r2SCAN+rVV10 predicts that a surface Ru atom (bonded to 6 Al and 4 Ru, and to 2 C of the adsorbate; 0.2 Å above the adsorbate-free surface's top heavy atom) beside intact adsorbed thiophene on bare RuAl(110) (coverage 1.00 per nm²) (remark: at best metastable, as a reacted form is lower) has a Ru-Al bond length (min) of 2.55 angstrom, a longest Ru–Al bond length of 2.73 angstrom, a Ru-Ru bond length (min) of 3.00 angstrom, an upper end of the Ru–Ru bond-length range of 3.11 angstrom, a shortest Ru–C bond length to the adsorbate of 2.17 angstrom and a longest Ru–C bond length to the adsorbate of 2.31 angstrom.